DFT results

crystal; symmetry; case; theory; remark; top zone-centre optical mode [cm^-1]
MgScTiCSn; Pmmm; +0.75% uniaxial strain along [010]; HSE06; without LO-TO splitting; 590